First-principles data

[rev-vdW-DF2//r2SCAN+rVV10] a-SiO₂ with a surface OH coverage of 4.1 per nm², MoO2Cl2 adsorbed on a full inhibitor layer of dichlorodimethylsilane (bound by SiMe2Cl2 + H* → SiC2H6Cl* + HCl; 2.8 per nm²), supercell area of 1.45 nm² (remark: not checked against measurements; one patch of a glass that a learned potential made; the slab has a lower form): E_ads of the molecule (negative = bound) = -0.37 eV
[r2SCAN with semicore states] low-density non-crystalline InGaZnO₄ (mass density 5.53 g/cm³), Zn atom (bonded to 4 O at 1.86 to 2.13 Å), defect-free, melt-quenched sample 5 (remark: such values missed their lab check; a learned potential made the glass; the sign means little, as η is near 1): nuclear quadrupole coupling constant C_Q of ⁶⁷Zn = 28.2 MHz
[r2SCAN on r2SCAN+rVV10 geometries] hydroxylated monoclinic HfO₂(001) surface (7.6 bridging OH/nm²), C atom (in C8H25HfN4; bonded to 3 H and N; C-N 1.45 Å; one of 6 alike) of reacted Hf(NMe2)4 (turned into C8H25HfN4 (with H from the slab, on Hf and O)), adsorption density 0.95 nm⁻² (remark: other products may be lower): ground-state partial charge on C from Bader analysis = 0.40 e, C Bader charge (core-hole state, incl. hole charge) = -0.74 e, ΔN_Bader of the adsorbate (core-hole state minus ground state, overestimates charge transfer) = 0.14, spread of the C 1s initial-state shifts across like atoms (highest minus lowest) = 0.40 eV
[DFT (r2SCAN)] interstitial O at the asymmetric 53° grain boundary (12 -10 -2 3)/(-4 -6 10 13) in hcp Ru, site ranked 3 of 161 from the most stable by a learned potential, 0.77 solute atoms per nm²: min. O-Ru interatomic distance, d_min = 2.05 Å, oxygen solute charge by Bader partitioning = -1.01 e, Voronoi volume of the O solute = 11.5 Å³
[DFT (PBEsol)] Si(110) with adsorbed H covering the rest of the surface, band of the antisymmetric Si-Cl stretch of Cl bonded to Si (2 modes per cell) at the reacting site after the step SiHCl3(g) → SiCl3* + H* (at two bonded surface atoms (bare Si and bare Si)), simulation cell of 1.3 nm² (remark: the product may have lower forms): average length of the bonds undergoing the stretching vibration = 2.057 Å